Task: estimate the RPBE result for interstitial N at the asymmetric 52.2° grain boundary (3 -4 0)/(2 -11 10) (Σ75) in fcc Cu (site ranked 30 of 90 from the most stable by a learned potential, 1.04 solute atoms per nm²) (remark: not checked against measurements).
Answer: segregation energy from its most stable site in bulk Cu (negative if bound) -0.37 eV

Task: estimate the DFT (PBEsol) result for Cl hopping along the Cu/TiN coincidence interface (Cu(111) ∥ TiN(111), N-terminated) (4:3 coincidence cell, rotation angle 30°, TiN strained by -2.4% and -2.4%) (remark: the same calculation in r2SCAN missed its lab check; an idealized interface).
Answer: segregation energy from its most stable site in bulk Cu (negative if bound) -0.31 eV

Task: estimate the RPBE result for Al diffusion along the coincidence interface of Cu(111) with β-Si3N4(0001) (9:1 coincidence cell, rotation angle 0°, Si₃N₄ strained by -0.3% and -0.3%) (remark: the same calculation in r2SCAN missed its lab check; an idealized interface).
Answer: segregation energy from its most stable site in bulk Cu (negative if bound) -0.34 eV

Task: estimate the RPBE result for Mn diffusion along the coincidence interface of Cu(111) with Si-terminated 3C-SiC(111) (13:9 coincidence cell, rotation angle 13.9°, SiC strained by -1.4% and -1.4%) (remark: the same calculation in r2SCAN missed its lab check; an idealized interface).
Answer: segregation energy from its most stable site in bulk Cu (negative if bound) -0.30 eV